When ReLi2P (P4/nmm) is calculated with r2SCAN meta-GGA, the ρ_calc is 7.70 g cm⁻³, the energy above the convex hull of competing phases is 330 meV/atom, the cohesive energy (E_coh) is 3.80 eV per atom and the density of states at the Fermi level is 0.35 per eV per atom.
We ran HSE06 hybrid DFT on BaSi3P4Se (I212121) and found that its calculated minimum vertical gap between the valence and conduction bands is 1.15 eV.
When V4CP3 (P63/mmc) is calculated with r2SCAN meta-GGA, the ρ_calc is 5.30 g cm⁻³, the energy above the convex hull of competing phases is 2 meV/atom, the cohesive energy (E_coh) is 5.41 eV per atom and the density of states at the Fermi level is 0.40 per eV per atom.
When Os3CrV2Ta2 (Pm) is calculated with r2SCAN meta-GGA, the ρ_calc is 15.30 g cm⁻³, the cohesive energy (E_coh) is 6.87 eV per atom and the density of states at the Fermi level is 0.77 per eV per atom.
We ran r2SCAN meta-GGA on MnRbBrCl3 (R3) and found that its magnetic moment is 0.67 Bohr magnetons per atom.
When As2Te3 (Cm) is calculated with r2SCAN+rVV10, the E_exfol is 19.3 meV/Å².
We ran r2SCAN+rVV10 on ReTlOCl5 (Ama2) and found that its magnetic moment is 0.00 Bohr magnetons per atom.
When GdRb6CsO5 (R3) is calculated with GGA-PBE, the calculated E_gap is 0.81 eV.
When Mn3Se2S (P-62m) is calculated with r2SCAN+rVV10, the calculated E_gap is 1.01 eV.
We ran r2SCAN+rVV10 on Hg2TlBr5 (P21/m) and found that its formation energy is -0.63 eV per atom.
We ran G0W0 from r2SCAN on Na2TiO3 (C2/c) and found that its calculated Eg,dir − Eg (G0W0, no excitonic effects) is 0.10 eV.
We ran r2SCAN+U on Tl2MnCrCl6 (P21/c) (remark: the magnetic order is undecided) and found that its maximum magnetic moment on an individual atom is 4.43 μB, its magnetic polarization J is 0.41 T and its energy advantage of parallel spin alignment over the best alternative arrangement is 0.0 meV per magnetic atom.
We ran r2SCAN meta-GGA on MnCs4S4 (P2/m) and found that its formation energy is -1.17 eV per atom.
When GaVF4 (C2/m) is calculated with r2SCAN meta-GGA, the V/N is 13.1 A^3/atom.
We ran GGA-PBE on AlNi6Si2 (P-62m) and found that its formation energy is -0.49 eV per atom.
We ran GGA-PBEsol on IrUGe (Pnma) and found that its Hubbard-I f-to-conduction-band excitation energy is 2.9 eV.